First-principles data

Within r2SCAN+U, monoclinic Ni2Ge3O8(001) surface (space group C2/m, monoclinic) is found to have a surface energy σ of 0.56 J/m2.
FeB-type hafnium monosilicide(001) surface was studied in r²SCAN, where its surface energy σ equals 1.99 J/m2.
The (010) surface of Cs2Cd3Te4 (space group Ibam) was studied in r2SCAN+rVV10, where its surface energy σ equals 0.32 J/m2.
orthorhombic Mg3TeSe2(100) surface (space group Cmc2_1, orthorhombic) was studied in r2SCAN+rVV10, where its surface energy σ equals 0.53 J/m2.
trigonal Zr3Te2S4(0001) surface (space group P-3m1, trigonal) was studied in r²SCAN, where its surface energy σ equals 0.03 J/m2.
Within r2SCAN+rVV10, hexagonal NaBeAs(0001) surface (space group P6_3/mmc, hexagonal) (remark: may be polar) is found to have a surface energy σ of 1.15 J/m2.
Within r²SCAN, chalcopyrite copper indium sulfide(111) surface (remark: may be polar) is found to have a surface energy σ of 0.63 J/m2.
The (001) surface of Ca4In2N (space group I41/amd) was studied in r²SCAN, where its surface energy σ equals 0.85 J/m2.
cubic Mg2IrAl(111) surface (space group F-43m, cubic) (a different cut) was studied in r²SCAN, where its surface energy σ equals 1.14 J/m2.
Within r²SCAN, the (010) surface of SrAu10Zn2 (space group Fmmm) is found to have a surface energy σ of 0.86 J/m2.
Within r2SCAN+rVV10, monoclinic Pb7Sn8NbTe16(011) surface (space group Cm, monoclinic) is found to have a surface energy σ of 0.43 J/m2.
triclinic Pd13Ge2(1-21) surface (space group P-1, triclinic) was studied in RPBE, where its surface energy σ equals 1.03 J/m2.
triclinic TlGa31O48(01-2) surface (space group P1, triclinic) was studied in r²SCAN, where its surface energy σ equals 1.31 J/m2.
trigonal CaSnTeO6(0001) surface (space group P312, trigonal) was studied in r2SCAN+rVV10, where its surface energy σ equals 1.04 J/m2.
rhombohedral Ba2Pd17(10-11) surface (space group R-3m, rhombohedral) was studied in r²SCAN, where its surface energy σ equals 1.21 J/m2.
The (100) surface of Nb6InBi (space group Pm-3) was studied in r²SCAN, where its surface energy σ equals 1.90 J/m2.